Computed values

We ran HSE06 on a substitutional gold impurity at the magnesium site (Au_Mg) in MgO (charge 0, spin 1/2, about D4h symmetry, nucleus: Mg with 6 O at 1.93 to 2.13 Å, 4.3 Å from the atom with the most spin, mean of 2 alike) and found that its ²⁵Mg NQCC is -11.1 MHz, its η_EFG is 0.00 and its atomic spin population (Voronoi partitioning) is -0.001 electrons.